Within transition-state theory on HSE06-D3(BJ)//r²SCAN+rVV10, tetrakis(dimethylamido)hafnium adsorbed on a full inhibitor layer of ethanol (bound by EtOH + OH* → C2H5O* + H2O; 4.7 per nm²) on amorphous Ta2O5 with 4.7 OH per nm² (1.27 nm² cell, gas at 10 Pa) (remark: not checked against measurements; one patch of a glass that a learned potential made; the slab has a lower form; with estimated vibrations) is found to have a lg θ_eq for molecular adsorption at 250 °C, with no reactions considered of -9.9.
Within r²SCAN + T-matrix and Boltzmann transport, interstitial F in ZnInGaO4 [R3m] (ordered model, charge -1, no free-carrier scattering, 1e20 defects/cm³, averaged over directions) (remark: this method missed its lab check on dopants that give free carriers; the defect's scattering is probably a little low; the real, disordered material conducts heat much less well) is found to have a lattice thermal conductivity (LTC) at T = 200 K of 33.8 W/m·K, a lattice thermal conductivity (LTC) at T = 400 K of 15.2 W/m·K and a lattice thermal conductivity (LTC) at T = 600 K of 9.95 W/m·K.
Within ωB97M-V//ωB97X-D3(BJ), gaseous ZnMe(CH2Ph) (name: (benzyl)(methyl)zinc) is found to have a ΔE for cation relaxation from the neutral equilibrium structure of -0.35 eV.
an isolated neutral Ne–Te atom pair (classical trajectories on the repulsive branch of the lowest potential curve found, Ne impinging on stationary Te, laboratory impact energy) was studied in scalar-relativistic r²SCAN (remark: not checked against measurements), where its nuclear stopping cross-section S_n(E) at E = 116 eV equals 93.9 eV Å², its nuclear stopping cross-section S_n(E) at E = 347 eV equals 173 eV Å², its nuclear stopping cross-section S_n(E) at E = 1158 eV equals 281 eV Å² and its nuclear stopping cross-section S_n(E) at E = 3474 eV equals 396 eV Å².
Within PBEsol, rutile TiO2 with 2 Sc for Ti and 2 interstitial Li in 8 formula units (lowest arrangement found, stress-free, space group C2, the ideal rutile cell's axes a ≤ b) (remark: the same calculation in r2SCAN+rVV10 missed its lab check; the cell is polar, so this may be a frozen ferroelectric's response; undoped rutile TiO2 comes out much too soft) is found to have a soft-mode frequency along the a axis of 172 1/cm, a soft-mode frequency (E ∥ b) of 197 1/cm, a c-axis soft-mode frequency of 78 1/cm, a fraction of the a-axis ionic permittivity due to the soft mode of 0.24, a proportion of the ionic dielectric response along b arising from the soft phonon of 0.66 and a soft-mode fraction of the ionic dielectric tensor component ε_ion,cc of 0.23.
A Li_Zr center in monoclinic zirconium(IV) oxide [#14] (spin state with total moment 0 μB for defect charge -1 and 1 μB for defect charge -2) was studied in DD-r²SCAN (remark: one charge is never the lowest (negative U)), where its configuration-coordinate difference ΔQ between the q = -1 and q = -2 equilibrium geometries equals 6.22 amu^½ Å and its peak atomic displacement for the -1/-2 charge-state pair equals 0.88 Å.
Within rev-vdW-DF2, Nb substituting for one Ir atom at a depth of 2.2 Å in Ir(111) is found to have a z(Nb) − z(top atoms of clean surface) of -2.10 Å, a deviation of the niobium atom from the regular lattice position of 0.08 Å, a nearest-neighbor Nb–Ir distance of 2.66 Å, a net Bader charge of Nb of 1.55 e and a Δr_max (host atoms) of 0.05 Å.
Within DD-PBE0 on HSE06 geometries, a Na_In center in cubic diindium trioxide (charge -1, spin 1/2, on the In site with 6 O at a mean 2.18 Å, about C1 symmetry, nucleus: In with 6 O at 2.12 to 2.22 Å, 2.16 Å from the atom with the most spin) (remark: this charge is never the stable one; the isotropic part lacks core polarization) is found to have an isotropic hyperfine coupling constant a_iso for ¹¹⁵In of -106 MHz and a ¹¹⁵In dipolar hyperfine coupling T (A∥ = A_iso + 2T) of -2.27 MHz.
Within DD-r²SCAN, Ru on Ga's site in wurtzite GaN [P63mc] (in its lowest form at each charge) (remark: not checked against measurements) is found to have a ΔV_rel (q = +1, E_F = E_V) of 2.8 Å3, a V_rel (q = +1, E_F = CBM) of 8.8 Å3, a dE_f/dε_∥ ((001) biaxial strain, tension positive, charge state +1, E_F = E_VBM) of -99 meV/% and a strain derivative of the defect formation energy under uniaxial tension along [100], charge state +1, Fermi level at the VBM of -33 meV/%.
The ledge along [011] on the (100) surface terminated by the Al layer of ruthenium monoaluminide (RuAl) [#221] (unreconstructed, one layer high, from the vicinal (5 -1 1) surface with terraces 10.5 Å wide, second lowest-energy edge termination in PBEsol at midway chemical potentials, whose least coordinated atom is Al with 4 neighbours, with 1 more Al atom per period than the crystal and its terraces would have) was studied in LDA on rescaled PBEsol geometries (remark: such dipoles came out smaller than the few measured ones), where its step dipole per period along the edge (positive values lower the work function) equals -0.617 D.
Within r²SCAN+rVV10, the etch step (*Si)2(*SiCl)Si• + C2F6(g) → (*Si)2(*SiCl)SiF + CF3(CF2)(g) (the dangling bond taking F from C2F6) on Si(100)-(2×1):Cl with one Cl on each dimer atom (cell area 1.18 nm²) is found to have a r(Si–F) for the newly formed bond, product of 1.60 Å.
the gas-phase ion-pair formation e⁻ + TeEtF → TeF⁻ + C2H5⁺ + e⁻ was studied in CCSD(T)//ωB97X-D3(BJ) (remark: not checked against measurements), where its thermodynamic energy threshold E_thr at 0 K equals 8.20 eV.
the gas-phase reaction Ta(NtBu)(NEtMe)3 + SiH4 → Ta(NtBu)H(NEtMe)2 + SiH3(NEtMe) was studied in r²SCAN-D4//PBE0-D3(BJ) (remark: not checked against measurements; the saddle lies below the separated products), where its single-step enthalpy of the transition state relative to separated reactants at 298 K equals 40.2 kJ mol⁻¹.
Within B2GP-PLYP-D3(BJ)//ωB97X-D3(BJ), the gas-phase ion-pair formation e⁻ + Al(OEt)2 → Al(OEt)⁺ + OEt⁻ + e⁻ (remark: not checked against measurements) is found to have a thermodynamic energy threshold E_thr at 0 K of 9.67 eV.
zinc blende AlN with Mg on 12.5% of the cation sites and Sn on 12.5% of the cation sites (stress-free, one quasi-random Al36Mg6Sn6N48 cell) was studied in PBEsol (remark: not checked against measurements), where its total energy difference with respect to the wurtzite phase equals 15.6 meV per formula unit.
Within rev-vdW-DF2, the band of the O-H stretch of hydrogen-bonded OH bonded to Si (the highest in wavenumber of 3 such; one mode per cell) at the reacting site before the step O-H* + O-SiMe2(NMe2)* → (O)2SiMe2* + HNMe2 (earlier: SiMe2(NMe2)2 binds at O-H and loses NMe2 as HNMe2) on amorphous SiO2 with 4.1 OH per nm² (1.5 nm² cell) (remark: such values missed their lab check in r2SCAN+rVV10; one small patch, and a learned potential made the glass) is found to have an ω_harm of 3504 1/cm.
the reaction cyclo[C(CH2CH3)(O)CHCHCHCHCH]* → cyclo[C(CH2CH3)(O)CCHCHCHCH]* + H* on Mo(321) was studied in r²SCAN+rVV10//rev-vdW-DF2 (remark: not checked against measurements), where its reaction energy E_rxn, non-interacting separate adsorbates equals -0.40 eV.
A Ge_In center in ordered In0.75Al0.25As [#215] (ordered alloy) was studied in DD-RSH-CAM (remark: this method missed its lab check), where its most positive stable charge state equals 1 e and its minimum stable charge state equals 0.00 e.
Within a collision-limit estimate on PBE0-D3(BJ), the gas-phase reaction Sb(SiMe3)Cl2 → SbCl2 + SiMe3 (remark: not checked against measurements) is found to have an upper bound on log10(k∞/s⁻¹) at 200 °C of -7.7, an upper bound on log10(k∞/s⁻¹) at 300 °C of -3.0 and an upper bound on log10(k∞/s⁻¹) at 400 °C of 0.2.
Within PBE0-D3(BJ)//ωB97X-D3(BJ), the dissociation of gaseous TiCl2(OH) into TiCl2 and OH (remark: not checked against measurements) is found to have a bond dissociation energy D_0 of 4.84 eV.
Within HSE06, interstitial Co in alpha-Al2O3 [R-3c] (net spin 0 μB at charge -1 and 1 μB at charge -2) (remark: a lower electronic state was found; from an extrapolated curve; such values missed their lab check) is found to have an E_rel (q = -2, from the q = -1 geometry) of 2.86 eV.
the intermediate in the aqueous oxidation of the Si-Ge bond of SiF3-GeH3 (a cluster model of SiGe) by H2O2 (3 further explicit waters, etchant at 1 mol/L, multistep oxidation; at this point: adduct) was studied in B3LYP-D4/C-PCM, where its internuclear distance of the scissile Si–Ge bond to the leaving group equals 2.407 Å, its new-bond length d(Si–O) equals 1.797 Å and its angle between the newly bound group and the leaving group at the reaction center equals 86 deg.
a free-standing (112) film of 8 cation layers cut from tetragonal (P42/nmc) HfO2 (indexed on a 3.6 × 3.6 × 5.2 Å cell, with 1 × (O added as a peroxide) on each face per 36 Å² cell) was studied in r²SCAN+rVV10 (remark: not checked against measurements), where its γ_surf (mean of both faces, relative to the crystal and free O2 at 0 K) equals 1.78 J/m^2, its formation energy relative to monoclinic P21/c bulk and gas-phase O2 at 0 K equals 632.6 meV per cation, its ΔE_bulk of the parent phase relative to the m-phase (P21/c) equals 127.8 meV per cation, its ΔE per O added as peroxide (from bare film + O2, ΔE < 0 favourable) equals -0.699 eV, its magnitude of the vacuum potential step across the slab equals 1.06 eV and its ionization energy shift with respect to the bare film (referenced to the bulk band edge, average of both faces) equals 1.82 eV.
Ruddlesden-Popper Sr2TiO4 with 2 K for Sr and 2 Ta for Ti in 4 formula units (lowest arrangement found, stress-free, space group P4mm, the ideal Ruddlesden-Popper cell's axes a ≤ b, single domain at 0 K and fixed strain) was studied in LDA (remark: the same calculation in r2SCAN+rVV10 missed its lab check; a very soft mode makes the permittivity uncertain along one axis; functionals disagree on whether it's polar; the cell is polar, so this may be a frozen ferroelectric's response; its symmetry isn't settled), where its lowest principal value of the static dielectric constant κ equals 13.7, its intermediate principal value of the static permittivity tensor equals 314 and its static dielectric constant ε_s (largest principal component) equals 314.
wurtzite-structure Al0.75Sc0.25N with 8.33% of its cation sites occupied by Ga (Al32Sc12Ga4N48 SQS (one configuration), (0001) film strained biaxially by -3%, homogeneous +P to -P or reverse switching through the layered hexagonal structure) was studied in HSE06 on r²SCAN+rVV10 geometries, where its calculated bandgap energy (at the transition state) equals 3.18 eV.
A Ga atom (neighbours O at 1.80, 1.81 and 1.81 Å; H at 1.72 Å; nearest metal Zn at 2.97 Å; 1.72 Å from the defect) at an O vacancy holding one H (charge -1; as H on metal; the missing O was bonded to 2 In, 1 Ga and 1 Zn; nearest metals Ga at 1.8 Å, In at 1.9 Å, Zn at 2.6 Å, In at 3.0 Å and Ga at 3.6 Å) in amorphous In-Ga-Zn-O (In:Ga:Zn = 1:3:2) was studied in r²SCAN (remark: not checked against measurements; a learned potential made the glass; it may ionize in a larger cell; metals trap two of the electrons, and in HSE06 such forms are almost never as stable as charge +1; without the cell's charged background, about 0.2 eV higher per unit of positive charge; with the core hole its sign may differ), where its initial-state gallium 1s core-electron binding energy minus its mean value in the film without defects equals 0.32 eV and its initial-state chemical shift of the Ga 1s XPS binding energy from the same atom's defect-free value equals 0.72 eV.
the gas-phase dissociative ionization e⁻ + AlMe(O2CH) → AlMe⁺ + O2CH + 2 e⁻ was studied in PBE0-D3(BJ)//ωB97X-D3(BJ) (remark: not checked against measurements), where its thermodynamic energy threshold E_thr at 0 K equals 11.82 eV.
Within harmonic transition-state theory on RPBE//rev-vdW-DF2, CCCC* dissociation into CCC* and C* on the Ni/Si-terminated NiSi(111) surface (remark: the surface itself rearranges; the saddle has no imaginary mode on a rigid slab; the barrier may be too low, as DFT didn't follow the whole path; the barrier may be far too high, as the path may not begin at the reactant's lowest pose) is found to have a log10 of the reverse rate constant in s⁻¹ at 300 °C, per site at unit coverages of -2.4.
Within a mean-field microkinetic model on RPBE//rev-vdW-DF2 (worse than guessing on published processes), thermal ALD of RuSi on Ru/Si-terminated CsCl-type RuSi(110) from [RuCl2(CO)3]2, then SiH4, then H2 (doses: 10 Pa for 2 s then 100 Pa for 10 s then 100 Pa for 10 s, with 5 s purges) (remark: this model missed its lab check; growth from the precursor alone may be false; the model has no sink for the precursor's carbon, so any that stays limits growth; some by-products' volatility is assumed; self-limited growth, off the film's composition; the amount may depend on the film's assumed reach) is found to have a net number of Ru atoms deposited per unit area per cycle at 200 °C of 13 atoms/nm², a net number of Si atoms deposited per unit area per cycle at 200 °C of 20 atoms/nm², a net number of Ru atoms deposited per unit area per cycle at 300 °C of 16 atoms/nm² and a net number of Si atoms deposited per unit area per cycle at 300 °C of 23 atoms/nm².
Within RPBE//rev-vdW-DF2, the conversion of Ta(CH3C(CH2)(CH3)N) to Ta plus CH3C(CH2)(CH3)N (all adsorbed) on an Al3Ta(110) slab terminated by Al atoms (remark: the surface itself rearranges) is found to have an E_TS − E_IS, with the adsorbed reactant as initial state of 2.18 eV.
an isolated neutral Mg–Cs atom pair (lowest state identified, atoms colliding head-on, vs. initial relative kinetic energy) was studied in scalar-relativistic MP2 (remark: not checked against measurements), where its internuclear separation at closest approach for E = 1 eV equals 2.905 Å, its internuclear separation at closest approach for E = 3 eV equals 2.367 Å, its internuclear separation at closest approach for E = 10 eV equals 1.833 Å, its internuclear separation at closest approach for E = 30 eV equals 1.452 Å, its internuclear separation at closest approach for E = 100 eV equals 1.065 Å and its internuclear separation at closest approach for E = 300 eV equals 0.790 Å.
Within RPBE, a V_Al center in Al2Ca [#227] (remark: the same calculation in r2SCAN missed its lab check on diffusion in compounds) is found to have an effective energy of formation of the defect at 300 °C, stoichiometric crystal of 1.19 eV.